With HSE06, we obtain for WFeIr2 intermetallic (space group P4/mmm, tetragonal) (on the lattice of NbFeIr2) a magnetic moment per atom of 0.5 Bohr magnetons per atom.